DFT results

DFT (PBEsol) gives Te on Sb's site in AlSb (F-43m) (charge +1) an isotropic on-site force constant of Te of 6.2 eV/Å². B2GP-PLYP-D3(BJ)//ωB97X-D3(BJ) predicts that the polar dissociation of an isolated GeOBr molecule to GeO⁺ and Br⁻ by electron impact (remark: not checked against measurements) has a thermochemical onset at 0 K of 8.41 eV. r²SCAN+rVV10//rev-vdW-DF2 gives the reaction Mo((CH3)3CN)2Cl2(g) + 5 HCOOH(g) → Mo(s) + 2 CH3CN(g) + 9 HCHO(g) + 2 HCl(g) + H2O(g) (remark: this method missed its lab check, putting depositions too far uphill) a ΔEel for the reaction of 13.67 eV, a reaction free energy at 200 °C with each gas at 1 bar of 6.58 eV, a reaction free energy at 300 °C with each gas at 1 bar of 5.34 eV and a reaction free energy at 400 °C with each gas at 1 bar of 4.10 eV. r²SCAN on HSE06 geometries predicts that Sn on Si's site next to interstitial F in α-quartz SiO2 (P3221) (charge 0, spin 1/2, about C1 symmetry, nucleus: O with 1 Si at 1.68 Å and 1 Sn at 2.07 Å, with the most spin) (remark: HSE06, which gave the structure, may spread the hole too far; in a test radical the isotropic part was over 25% off the all-electron value) has an isotropic hyperfine parameter a for ¹⁷O of -89.9 MHz and an electron–nuclear dipolar coupling constant T for ¹⁷O (A∥ = A_iso + 2T) of -109 MHz. transition-state theory on r²SCAN+rVV10 gives the reaction Hf(NMe2)4 → Hf(NMe2)3* + NMe2* (Hf(NMe2)4 = tetrakis(dimethylamido)hafnium) at a full inhibitor layer of butylamine (bound by BuNH2 → C4H10N* + ½ H2; 6.1 per nm²) on pristine Cu(111) (1.48 nm² cell, gas at 10 Pa) (remark: not checked against measurements; a surface atom is drawn up, over an unknown barrier; from a constrained structure, not a true saddle; its electronic state is in doubt; with estimated vibrations) a log10 of the frequency factor for reaction of the adsorbed molecule in s⁻¹ at 250 °C of 9.9 and a log10 k_fwd (k_fwd in s⁻¹, adsorbed reactant) at 250 °C of -28.9. DFT (PBEsol) predicts that an Ir adatom on the (311) surface of fcc Ir (ideal cut) (remark: the same calculation in r2SCAN missed its lab check) has an Em∥, migration barrier in the [0-11] direction of 1.01 eV, an activation energy Q for diffusion in the [0-11] direction, including formation and migration of 1.61 eV, an activation energy for migration across [0-11] of 1.82 eV and a defect formation energy plus migration barrier across [0-11] of 2.42 eV. transition-state theory on HSE06-D3(BJ)//r²SCAN+rVV10 predicts that the reaction [C6H6N]* + Ru(EtCp)2 → EtCp* + [C6H6N]Ru(EtCp) (Ru(EtCp)2 = bis(ethylcyclopentadienyl)ruthenium) at a full inhibitor layer of aniline (bound by aniline + OH* → C6H6N* + H2O; 4.2 per nm²), less one molecule per cell, on Cu2O(100) with a bridging OH density of 5.6 nm⁻², as a model of the native oxide on Cu (1.43 nm² cell, gas at 10 Pa) (remark: not checked against measurements; a surface atom is drawn up, over an unknown barrier; from a constrained structure, not a true saddle; the final products' energy is unknown; with estimated vibrations) has a log10 of the net turnover frequency in s⁻¹ at 150 °C, neglecting competing reactions of -55.9, a log10 of the net turnover frequency in s⁻¹ at 250 °C, neglecting competing reactions of -45.6 and a log10 of the net turnover frequency in s⁻¹ at 350 °C, neglecting competing reactions of -38.5. r²SCAN+rVV10 gives adsorbed PCl3 on unpassivated Ge(100) with a p(2×2) buckled-dimer reconstruction (coverage 0.78 per nm², intact) (remark: this method missed its lab check; at best metastable, as a reacted form is lower in r2SCAN+rVV10) an adsorption energy (negative if bound) of -0.95 eV. DD-RSH-CAM predicts that the Pb_Hf defect in ferroelectric orthorhombic hafnium oxide (remark: this charge state isn't settled) has a nearest-neighbour Pb–O distance, charge state +2 of 2.05 angstrom, an off-center distance of the Pb dopant, charge state +2 of 0.15 angstrom, a nearest-neighbour Pb–O distance, charge state 0 of 2.06 angstrom, an off-center distance of the Pb dopant, charge state 0 of 0.05 angstrom, a nearest-neighbour Pb–O distance, charge state -2 of 2.23 angstrom and an off-center distance of the Pb dopant, charge state -2 of 0.13 angstrom. DFT (r2SCAN) predicts that an O atom (bonded to 3 In and 1 Zn; 2.62 Å from the defect) at an O vacancy holding one H (charge -1; as H on metal; the missing O was bonded to 3 In and 1 Zn; nearest metals In at 1.7 Å, Zn at 2.1 Å, In at 2.5 Å, In at 2.6 Å and In at 3.4 Å) in amorphous InGaZnO_x (In/Ga/Zn molar ratio 5/1/3) (remark: not checked against measurements; a learned potential made the glass; it may ionize in a larger cell; metals trap two of the electrons, and in HSE06 such forms are almost never as stable as charge +1; without the cell's charged background, about 0.2 eV higher per unit of positive charge; with the core hole its sign may differ) has an initial-state oxygen 1s core-electron binding energy minus its mean value in the film without defects of -0.25 eV and a defect-induced initial-state shift in the O 1s binding energy of the same atom of -0.32 eV. transition-state theory on r²SCAN+rVV10 gives the reaction BCl3 → BCl2* + Cl* (opening one of the surface's Si-Si bonds) on Si(100) (2×1) reconstructed surface with every dimer atom capped by one Cl (1.18 nm² cell, gas at 10 Pa) (remark: this method missed its lab check on sticking probabilities; the product can fall back, so it assumes a further step that takes 1 s) a log10 of the net turnover frequency in s⁻¹ at 150 °C, neglecting competing reactions of -33.7, a log10 of the net turnover frequency in s⁻¹ at 250 °C, neglecting competing reactions of -29.4, a log10 of the net turnover frequency in s⁻¹ at 350 °C, neglecting competing reactions of -26.6 and a log10 of the net turnover frequency in s⁻¹ at 450 °C, neglecting competing reactions of -24.6. RPBE//r²SCAN+rVV10 gives the ligand transfer O* + SF4 → O-SF3* + F*, which hands F to a top In atom (originally bonded to 5 O) on (111)-oriented bixbyite In2O3 with a clean surface (1.78 nm² cell) (remark: not checked against measurements; a lower path may exist; the ligand ends on another atom) an intrinsic activation energy (relative to the adsorbed reactant) of 0.24 eV, an apparent activation barrier relative to the separated reactants of 0.29 eV and an overall activation energy, taken as the largest climb from any state to a later one of 0.29 eV. HSE06 on r²SCAN geometries gives an In atom (bonded to 5 O; 2.14 Å from the defect) at an O vacancy holding one H (charge -1; as H on metal; the missing O was bonded to 2 In and 1 Ga; nearest metals In at 1.7 Å, In at 1.8 Å, In at 2.1 Å, In at 3.0 Å and In at 3.6 Å) in amorphous InGaZnO_x (In/Ga/Zn molar ratio 4/1/1) (remark: such values missed their lab check, which had only other elements; a learned potential made the glass; it may ionize in a larger cell; metals trap two of the electrons, and in HSE06 such forms are almost never as stable as charge +1) a quadrupole coupling constant C_Q of ¹¹⁵In of -209 MHz. BEEF-vdW on rescaled rev-vdW-DF2 geometries gives B in place of one Al atom 2.2 Å below the Al/Rh-terminated RhAl(110) surface (remark: the same calculation in rev-vdW-DF2 missed its lab check on pure metals) a substitutional incorporation energy (B source: gaseous BH3 minus 3/2 H2, Al sink: crystalline Al) of 1.72 eV and a ΔE_seg (this site minus the equivalent site at 4.3 Å depth) of -0.28 eV. CCSD(T)//ωB97X-D3(BJ) gives the gas-phase dissociative electron attachment e⁻ + n-Si4H10 → SiH3SiH2SiH2SiH2⁻ + H (parent molecule: tetrasilane) (remark: not checked against measurements) a thermochemical onset at 0 K of 1.66 eV. RPBE predicts that the Σ35 (513)[11-2] symmetric tilt grain boundary in L12 Al3Sc (remark: not checked against measurements) has a W_sep of 1.91 J m-2.